First-principles data

Calculations on calcium yttrium gold telluride (CaYAuTe3) in Cmcm with PBEsol yield a hole conductivity effective mass (directional harmonic mean) of 0.237 m_e, a Hill shear modulus of 14.99 GPa, an E_VRH of 40.47 GPa, a highest Γ-point phonon frequency of the simulation cell of 177.5 cm-1, a Voigt-Reuss-Hill Poisson ratio ν_VRH of 0.350 and a speed of sound (longitudinal, polycrystalline) of 3.038 km s⁻¹.

With PET-MAD-S 1.6 (machine-learned potential), we obtain for Zr3SiO8 in I-42m an average volume per atom of 11 Å³ per atom.

With rSCAN, we obtain for titanium tungsten nitride (TiW2N3) in P6_3mc (remark: doubtful: it includes the strain energy of another functional's geometry) a formation energy per atom of -0.6 eV/atom.

With LDA, we obtain for rubidium lithium bismuth antimonide (Rb4Li2BiSb) in Amm2 a hole conductivity effective mass (directional harmonic mean) of 2.856 m_e and a mixing enthalpy with respect to Cmcm Rb2LiBi and Cmcm Rb2LiSb of 0.229 meV per atom.